Simulation summary

formula	symmetry	case	method	result
BN	F-43m, #216	(110) surface plane, 6.4 Å thick film	DFT (PBE)	ionization energy 6.52 eV
GeSi2C2Sn	P3m1, #156	B substitutional on C (next to 3 Si and 1 Sn), site fraction 1/8	DFT (PBEsol)	density of states within about 0.4 eV of the Fermi level 0.107 states/eV per atom
ZrBeSi	P63/mmc, #194	(11-20) surface plane, 5.6 Å thick film	HSE06 hybrid DFT	work function 4.31 eV
Sr2Ca2SiGe	Pmn21, #31	(100) surface plane, 7.4 Å thick film	DFT (PBE)	ionization energy 2.97 eV